Calculations on a surface Pt atom (bonded to 9 Pt, and to Al of the adsorbate; 0.1 Å above the adsorbate-free surface's top heavy atom; one of 3 alike) beside reacted AlMe3 (split into CH3Al (on Pt) and 2 × CH3 (on Pt)) on bare Pt(111) surface (surface coverage 0.94 nm⁻²) with PBEsol ΔSCF on r2SCAN+rVV10 geometries (remark: its lab check passed, but had no case like this; other products may be lower) yield a BE(Pt 4f7/2) relative to the Fermi edge with single-line experimental calibration of 71.04 eV and a XPS chemical shift of Pt 4f7/2 from the substrate component of -0.03 eV. With HSE06 ΔSCF on r2SCAN+rVV10 geometries, we obtain for an F atom (bonded to Si; one of 4 alike) of intact adsorbed SiF4 on (0001) face of wurtzite-structure ZnO after hydroxylation, carrying 5.6 OH bridges per nm² (surface coverage 0.92 nm⁻²) (remark: its lab check passed, but had no case like this; the slab has an unscreened polarization field; the slab's own field lowers the top's lines by roughly 0.2 eV against the substrate's; a bond of the surface opens) a F 1s core-level binding energy (CLBE, from the surface's pre-adsorption vacuum level, aligned to one measured peak) of 689.96 eV. With G0W0@ωB97X-D3(BJ)//ωB97X-D3(BJ), we obtain for gaseous SbH2I (name: dihydridoiodoantimony) (remark: not checked against measurements) a binding energy of occupied level 2 counted down from the HOMO, degenerate levels counted once of 9.8 eV, a binding energy of occupied level 3 counted down from the HOMO, degenerate levels counted once of 10.6 eV, a binding energy of occupied level 4 counted down from the HOMO, degenerate levels counted once of 11.9 eV, a binding energy of occupied level 5 counted down from the HOMO, degenerate levels counted once of 12.8 eV, a binding energy of occupied level 6 counted down from the HOMO, degenerate levels counted once of 18.3 eV and a binding energy of occupied level 7 counted down from the HOMO, degenerate levels counted once of 21.4 eV. With DFT (r2SCAN), we obtain for an O atom (bonded to 1 In and 2 Ga; 2.90 Å from the defect) at an O vacancy (charge 0; the missing O was bonded to 2 Ga and 1 Zn; nearest metals Ga at 1.5 Å, Zn at 1.8 Å, In at 2.5 Å, Ga at 3.0 Å and Zn at 3.2 Å) in amorphous In-Ga-Zn oxide (In:Ga:Zn = 2:3:1) (remark: such values missed their lab check; a learned potential made the glass) a ¹⁷O quadrupole coupling C_Q (eQV_zz/h) of 5.79 MHz and a quadrupolar asymmetry of 0.37. Calculations on lateral Mg diffusion within the coincidence-lattice interface of Cu(111) on N-terminated TiN(111) (commensurate 4:3 interface supercell, rotated 30°, TiN strained -2.4%/-2.4%) with RPBE (remark: the same calculation in r2SCAN missed its lab check; an idealized interface) yield a sum of migration energy along [-101] and any defect formation energy of 0.82 eV, a sum of migration energy along [1-21] and any defect formation energy of 0.82 eV, a minimum activation energy over directions, referenced to bulk diffusion of -0.72 eV and a Qgb,min − Q_bulk + E_seg of -1.98 eV. With rev-vdW-DF2//r2SCAN+rVV10, we obtain for the reaction N-SiCl3* + NH2 → N-SiCl2(NH2)* + Cl (ligand's substitution by a radical; following N-H* + SiCl4 → N-SiCl3* + HCl; the grafted Si is bonded to one NH of the surface) on β-Si3N4(0001) with 6.0 surface NH2 and 6.0 surface NH species per square nanometre (1.50 nm² slab cell) (remark: not checked against measurements) an E_rxn (separated products vs. separated reactants) of 0.03 eV, a reaction energy for the lowest-energy site found, between separated reactants and separated products of -0.03 eV, a pre-desorption reaction energy, from separated reactants to adsorbed products of -1.58 eV and a desorption energy of the gaseous product of 1.61 eV. With r2SCAN+rVV10, we obtain for zinc blende AlN with In on 12.5% of the cation sites and Y on 12.5% of the cation sites (stress-free, one quasi-random Al36In6Y6N48 cell) (remark: not checked against measurements) an a-axis lattice constant of 4.547 angstrom. Calculations on the reaction Ir(MeCp)(cod)* → Ir(cyclo[CCH2CH2CHCHCH2CH2CH])(MeCp)* + H* on Ir(211) precovered with 7.7 O per nm² (1.82 nm² cell, cod: 1,5-cyclooctadiene) with optB88-vdW//rev-vdW-DF2 (remark: the same calculation in rev-vdW-DF2 missed its lab check on clean surfaces' barriers; it binds differently on the clean surface) yield an ETS(covered) − ETS(clean), both relative to the gas phase of 3.66 eV.